DFT results

r²SCAN+U+rVV10 gives nickel(II) molybdate [P$\bar{1}$] a volume of 12.3 Å³ per atom.